DFT results

Compound  Space group  Case  Theory  Result
C11b Ti2Pd  -  Bi at the Ti position (Bi_Ti), 5.56% Bi  r2SCAN  lattice constant a 3.104 angstrom; c 10.13 angstrom; average bond length at the dopant site (14 nearest neighbors) 3.022 angstrom; lattice volume change on a per-atom basis 2.074 %
orthorhombic V5Au  Cmmm  (100) face, 4.4 Å film  HSE06  electronic density of states near the Fermi level (within about 0.2 eV) 0.864 states/eV per atom